CaAgSb [Pnma], +0.5% biaxial strain in the (001) plane | PET-OMAD-S (machine-learned potential) | strain energy 0.305 meV/atom | mean in-plane stress σ$_{∥}$ (positive = tensile) 0.398 GPa
CrTiTaC$_{3}$ [Imm2], on the lattice of CrZrTaC3 | r2SCAN | electronic density of states near the Fermi level (within about 0.2 eV) 0.253 states/eV per atom | spin polarisation of the electronic states near the Fermi level 35.13 % | maximum site-projected spin moment 2.671 μB
BaPdSb [P6$_{3}$/mmc] | PET-OMat-S (machine-learned potential) | bulk modulus B 50 GPa
LuBiO$_{4}$ [I4$_{1}$/a] | r2SCAN+D3(BJ) | E$_{form}$ -2.23 eV atom⁻¹
Ga8P7Sb [I-42m], +1.6% biaxial strain in the (001) plane, other dimensions held | r2SCAN | hole effective mass (harmonic mean over directions) 0.198 m_e | strain energy 5.895 meV/atom | mean in-plane stress σ$_{∥}$ (positive = tensile) 2.842 GPa
GdC$_{2}$ [C2/c] | PBEsol | a 6.303 Å | lattice parameter b 4.108 Å | c lattice constant 6.731 Å | ρ 7.147 g/cm^3 | average nearest-neighbor distance 1.668 Å | angle between the a and c axes of the conventional cell 104.8 deg [experiment: GdC2 (I4/mmm): density 6.939 g/cm³ (X-ray)]
MgMnTeO$_{6}$ [P312], at 2 GPa | r2SCAN (remark: not the ground state) | effective mass of electrons 1.02 m_e
Ru$_{6}$Al$_{5}$Ga$_{3}$ [Pm] | PBEsol | computed electronic band gap 0.00 eV
Cs$_{2}$ZnClI$_{3}$ [Immm], on the lattice of Cs2CdClI3 | rSCAN | computed minimum direct band gap 2.406 eV
MnN$_{2}$O$_{2}$ [P-3m1] | CAM-B3LYP | magnetization M 0.60 Bohr magnetons per atom
MoCoGe [Pnma] | r2SCAN | E$_{form}$ -0.08 eV atom⁻¹
COS [R3m], +1% biaxial strain in the (10-10) plane | r2SCAN+rVV10 (remark: doubtful) | hole effective mass (harmonic mean over directions) 3.410 m_e
Al6Cu2RuPt [P3m1, #156] | GAM | E$_{form}$ -0.14 eV atom⁻¹
BiTeF [P63mc] | PET-MAD-S 1.6+D3(BJ) (machine-learned potential) | C$_{44}$ 3.40 GPa | ν (Hill average) 0.351
rhombohedral graphite (C) [R-3m], +2% uniaxial strain along [0001], other dimensions held | r2SCAN+rVV10 | strain energy 0.309 meV/atom | σ (uniaxial, tension positive) 0.755 GPa
LiNbTe$_{2}$ [P6$_{3}$/mmc] | r2SCAN | hole effective mass (harmonic mean over directions) 0.785 m_e | modulus of rigidity (Hill average) 35.49 GPa | modulus of elasticity (Hill average) 87.29 GPa | C$_{11}$ 113.0 GPa | C$_{12}$ 30.84 GPa